Task: estimate the HSE06 hybrid DFT result for a neutral O vacancy in MgAl2O4 spinel (Fd-3m).
Answer: change of the net moment by a vacancy 0.00 μB

Task: estimate the r2SCAN meta-GGA result for a neutral vacancy on the Ni sublattice (V_{Ni}) in orthorhombic Ge4Ni17Si3Ti6 (Fmm2, #42).
Answer: change of the net moment by a vacancy 0.00 μB

Task: estimate the r2SCAN meta-GGA result for a neutral vacancy on the Cu sublattice (V_{Cu}) in monoclinic Cs20Cu8Li2MoNb8Te40Ti (C2, #5).
Answer: change of the net moment by a vacancy 0.00 μB

Q: What does r2SCAN meta-GGA give for a neutral vacancy on the O sublattice (V_{O}) in double perovskite La2MgO6Ti?
A: The change of the net moment by a vacancy is 0.00 μB.

Task: estimate the r2SCAN meta-GGA result for a neutral vacancy on the N sublattice (V_{N}) in rhombohedral MgN2Zr (R3m, #160).
Answer: change of the net moment by a vacancy 0.00 μB

Task: estimate the r²SCAN+U result for a neutral vacancy on the O sublattice (V_{O}) in rhombohedral ordered MgHf0.5Ti0.5O3 (R-3, #148).
Answer: change of the net moment by a vacancy 2 μB

Q: What does r²SCAN+U give for a neutral vacancy on the Ni sublattice (V_{Ni}) in beta-C2NiO4?
A: The change of the net moment by a vacancy is 2 μB.

Task: estimate the HSE06 hybrid DFT result for a neutral vacancy on the O sublattice (V_{O}) in tetragonal As2O5Ti (P-42_1m, #113).
Answer: change of the net moment by a vacancy 0.00 μB

Task: estimate the r2SCAN meta-GGA result for a neutral vacancy on the N sublattice (V_{N}) in orthorhombic ordered In0.8Al0.2N (C222_1, #20).
Answer: change of the net moment by a vacancy 0.00 μB

Task: estimate the r²SCAN+rVV10 result for a neutral Se vacancy in AcCdAsSe (Pmmn).
Answer: change of the net moment by a vacancy 0.00 μB

Q: What does r2SCAN meta-GGA give for a neutral Os vacancy in Er8Os5Ag3 (Pm-3m) (remark: 4f moments left out)?
A: The change of the net moment by a vacancy is 0.00 μB.

Task: estimate the r2SCAN meta-GGA result for a neutral Si vacancy in Al2Si2Te7 (C2).
Answer: change of the net moment by a vacancy 0.00 μB

Task: estimate the HSE06 hybrid DFT result for a neutral O vacancy in Na6BiTaO8 (P2).
Answer: change of the net moment by a vacancy 0.00 μB

Q: What does r²SCAN+U give for a neutral V vacancy in Mg3VO4 (Cmmm)?
A: The change of the net moment by a vacancy is 1 μB.

Task: estimate the r²SCAN+rVV10 result for a neutral vacancy on the S sublattice (V_{S}) in rhombohedral Ir3OsS3Sb3Te2 (R3, #146).
Answer: change of the net moment by a vacancy 0.00 μB

Task: estimate the r²SCAN+rVV10 result for a neutral Te vacancy in SrPbTe2 (I41/amd).
Answer: change of the net moment by a vacancy 0.00 μB

Task: estimate the r2SCAN meta-GGA result for a neutral vacancy on the Si sublattice (V_{Si}) in monoclinic N32Si21Sr7 (Pm, #6).
Answer: change of the net moment by a vacancy 0.00 μB

Q: What does r2SCAN meta-GGA give for a neutral vacancy on the B sublattice (V_{B}) in monoclinic BN2Na3 (P2_1/c, #14)?
A: The change of the net moment by a vacancy is 1 μB.

Task: estimate the r²SCAN+rVV10 result for a neutral vacancy on the Se sublattice (V_{Se}) in tetragonal AcAsSe4Sr4 (I4/mmm, #139).
Answer: change of the net moment by a vacancy 0.26 μB

Task: estimate the r2SCAN meta-GGA result for a neutral vacancy on the N sublattice (V_{N}) in triclinic GaGe7N16Zn8 (P1, #1).
Answer: change of the net moment by a vacancy 0.00 μB

Q: What does r2SCAN meta-GGA give for a neutral vacancy on the Y sublattice (V_{Y}) in monoclinic Al6Co8LuY9 (Pm, #6)?
A: The change of the net moment by a vacancy is 0.29 μB.

Task: estimate the r2SCAN meta-GGA result for a neutral vacancy on the N sublattice (V_{N}) in orthorhombic N14Re7Zr2 (Ama2, #40).
Answer: change of the net moment by a vacancy 0.91 μB

Q: What does r2SCAN meta-GGA give for a neutral vacancy on the Bi sublattice (V_{Bi}) in tetragonal BiNaS2 (I4_1/amd, #141)?
A: The change of the net moment by a vacancy is 0.74 μB.

Task: estimate the r²SCAN+U result for a neutral Ni vacancy in Ni11Mn2O13 (P-1).
Answer: change of the net moment by a vacancy 2 μB